DFT results

## Si3C2 (#8), +0.8% biaxial strain in the (001) plane
HSE results
cell volume per atom: 11.8 Å^3/atom

## Sb3AsNb4O16 (#1)
N12 results
cell volume per atom: 13.7 Å^3/atom